Computed values

chlorinated monoclinic HfO2(-111), with 2.3 terminal Cl and 6.9 bridging Cl per nm², one impact of a neutral 15 eV Ar atom, incident along the normal, aimed at a point 0.1 Å from the middle of the widest gap between the top atoms, on a line that passes 0.14 Å from O 0.6 Å below the top and 1.89 Å from Hf 0.1 Å below the top, slab at 0 K, depths below the host's highest atom, negative above it; r²SCAN molecular dynamics (remark: the total energy wasn't well conserved; one trajectory, not a mean); kinetic energy of the slab (at 1.3 fs): 0.00 eV; kinetic energy of the slab (at 8.9 fs): 0.00 eV; kinetic energy of the slab (at 16.6 fs): 0.00 eV; kinetic energy of the slab (at 24.3 fs): 0.05 eV; kinetic energy of the slab (at 32.3 fs): 0.38 eV; kinetic energy of the slab (at 43.1 fs): 1.68 eV
initially bare Si(100), with buckled dimers (p(2×2)), after adding 10.2 Cl per nm², one impact of a neutral 50 eV Ar atom, incident along the normal, aimed at a point 0.1 Å from the middle of the widest gap between the top atoms, on a line that passes 0.29 Å from Cl 1.1 Å below the top and 0.60 Å from Si 3.0 Å below the top, slab at 0 K, depths below the host's highest atom, negative above it; r²SCAN molecular dynamics (remark: one trajectory, not a mean); kinetic energy of the slab (at 0.8 fs): 0.00 eV; kinetic energy of the slab (at 5 fs): 0.00 eV; kinetic energy of the slab (at 9.2 fs): 0.01 eV; kinetic energy of the slab (at 13.5 fs): 0.37 eV; kinetic energy of the slab (at 18.8 fs): 10.63 eV; kinetic energy of the slab (at 20.1 fs): 17.58 eV